Computed values

PBEsol on HSE06 geometries run on monoclinic hafnia in #14, Zr_Hf-Cu_i associate, charge +2, spin 1/2, about C1 symmetry, nucleus: Cu with 4 O at 1.90 to 1.91 Å and 2 Hf at 2.55 Å, part of the defect and with the most spin (remark: transition-metal guests' couplings missed their lab check; the orbital term is left out, and may be large) finished: anisotropic part (A∥ − A_iso)/2 of the ⁶³Cu hyperfine interaction = -204 MHz